Compound, Symmetry, System, Functional, Result
cubic Hf3N4, I-43d, +3% uniaxial strain along [110], HSE06, lowest Γ-point phonon frequency excluding acoustic modes (imaginary reported as negative) 87.57 cm^-1
In3Al2P2As3, R3m, on the lattice of In3Ga2P2As3, MACE-MPA-0 (machine-learned potential), lowest Γ-point phonon frequency excluding acoustic modes (imaginary reported as negative) 36.15 cm^-1
MoMnFeAl, "P4mm, no. 99", -, MACE-MPA-0 (machine-learned potential), lowest Γ-point phonon frequency excluding acoustic modes (imaginary reported as negative) 136.4 cm^-1
Sr2MgSe3, P-3m1, -, PET-OMat-S (machine-learned potential), "lowest Γ-point phonon frequency excluding acoustic modes (imaginary reported as negative) 70.87 cm^-1; direction-averaged lattice contribution to the thermal conductivity at 300 K 2.394 W m⁻¹ K⁻¹; lattice thermal conductivity κ_⊥ (normal to c) at 300 K 2.153 W m⁻¹ K⁻¹; κ_ph ∥ c at 300 K 2.878 W m⁻¹ K⁻¹; κ_l,avg (300 K, no isotope scattering) 2.427 W m⁻¹ K⁻¹"
In5P4Sb, "I-4m2, no. 119", "-3% biaxial strain in (001), no Poisson relaxation", r²SCAN, lowest Γ-point phonon frequency excluding acoustic modes (imaginary reported as negative) 32.17 cm^-1
Al2Tl2OSe3, "P3m1, no. 156", -, MACE-MPA-0 (machine-learned potential), lowest Γ-point phonon frequency excluding acoustic modes (imaginary reported as negative) -164.3 cm^-1
Ca4SbTe2Cl, "I4/mmm, no. 139", -, PBEsol, lowest Γ-point phonon frequency excluding acoustic modes (imaginary reported as negative) 34.28 cm^-1
HfZrTi2Ni4Ge4, Pm, -, r²SCAN, lowest Γ-point phonon frequency excluding acoustic modes (imaginary reported as negative) 112.9 cm^-1
Sr2In2PAs, P-6m2, on the lattice of Sr2Au2PAs, PBEsol, lowest Γ-point phonon frequency excluding acoustic modes (imaginary reported as negative) -79.78 cm^-1
rhombohedral BiFeO3, "R3c, no. 161", "-1.5% uniaxial deformation along [0001], cell otherwise fixed", MACE-MPA-0 (machine-learned potential), lowest Γ-point phonon frequency excluding acoustic modes (imaginary reported as negative) 84.18 cm^-1
MgLaY, "I4mm, no. 107", -, PBEsol, lowest Γ-point phonon frequency excluding acoustic modes (imaginary reported as negative) 60.92 cm^-1
LaHCl2, R3m, -, HSE06+D3, lowest Γ-point phonon frequency excluding acoustic modes (imaginary reported as negative) 146.6 cm^-1
MoWV4, "F-43m, no. 216", -, HISS, lowest Γ-point phonon frequency excluding acoustic modes (imaginary reported as negative) 176.8 cm^-1
BaSrCdAs2, Cmc21, -2% biaxial strain in the (001) plane, PET-OMat-S (machine-learned potential), lowest Γ-point phonon frequency excluding acoustic modes (imaginary reported as negative) 59.03 cm^-1
NbMn4Cd, "F-43m, no. 216", in the NbMn4In lattice, MACE-MPA-0 (machine-learned potential), lowest Γ-point phonon frequency excluding acoustic modes (imaginary reported as negative) 62.82 cm^-1
Ta3RhPt2, P4/mmm, -, PET-OMat-S (machine-learned potential), lowest Γ-point phonon frequency excluding acoustic modes (imaginary reported as negative) 68.42 cm^-1
LaMgAuAg, "R3m, no. 160", -, HSE06, lowest Γ-point phonon frequency excluding acoustic modes (imaginary reported as negative) 78.70 cm^-1
TiNb2N, "P4/nmm, no. 129", in the HfNb2N lattice, HSE06, lowest Γ-point phonon frequency excluding acoustic modes (imaginary reported as negative) 80.24 cm^-1
TaZrVN3, "P-6, no. 174", -, SevenNet-0 (machine-learned potential), lowest Γ-point phonon frequency excluding acoustic modes (imaginary reported as negative) 91.86 cm^-1
ReIn, P6/mmm, -, HSE06, lowest Γ-point phonon frequency excluding acoustic modes (imaginary reported as negative) 47.05 cm^-1
CsNaCdS2, I-4m2, -, HSE06, lowest Γ-point phonon frequency excluding acoustic modes (imaginary reported as negative) 34.20 cm^-1
Cd2HgSeTe2, "Cm, no. 8", -, r²SCAN, lowest Γ-point phonon frequency excluding acoustic modes (imaginary reported as negative) 25.74 cm^-1
La2ScInO6, R-3, on the lattice of La2AlInO6, HSE06, lowest Γ-point phonon frequency excluding acoustic modes (imaginary reported as negative) -69.19 cm^-1
MgSc2C, R-3m, on the lattice of MgSc2O, PBEsol, lowest Γ-point phonon frequency excluding acoustic modes (imaginary reported as negative) 115.3 cm^-1; phonon-limited basal-plane resistivity at 300 K 21.76 uOhm cm; 300 K lattice-scattering resistivity along c 173.7 uOhm cm; λ_e-ph 0.412; mean free path of electrons at 300 K 5.749 nm
Heusler NbCo2Al, "Fm-3m, no. 225", "biaxial ε_∥ = +1.6%, (001) plane", PBEsol, lowest Γ-point phonon frequency excluding acoustic modes (imaginary reported as negative) 200.8 cm^-1
CdZn4S4Se, R3m, -, PBEsol, lowest Γ-point phonon frequency excluding acoustic modes (imaginary reported as negative) 32.24 cm^-1
LuCoIrGe2, "I-4m2, no. 119", "+1.5% biaxial strain in (001), no Poisson relaxation", r²SCAN, lowest Γ-point phonon frequency excluding acoustic modes (imaginary reported as negative) 84.14 cm^-1
Hf4Si3GeS4, "I-42m, no. 121", in the Nb4Si3GeS4 lattice, rVV10, lowest Γ-point phonon frequency excluding acoustic modes (imaginary reported as negative) 103.7 cm^-1
In3Al2AsSb4, R3m, at 1.5 GPa, SevenNet-l3i5 (machine-learned potential), lowest Γ-point phonon frequency excluding acoustic modes (imaginary reported as negative) 20.48 cm^-1
CaCoGeSi2, "I4mm, no. 107", -, PBEsol, lowest Γ-point phonon frequency excluding acoustic modes (imaginary reported as negative) 115.9 cm^-1
MgYScPd2, I-4m2, -, PBEsol, lowest Γ-point phonon frequency excluding acoustic modes (imaginary reported as negative) 79.66 cm^-1
LiThNSe, R-3m, +2.25% shear strain between [11-20] and [1-100], r²SCAN, lowest Γ-point phonon frequency excluding acoustic modes (imaginary reported as negative) 83.00 cm^-1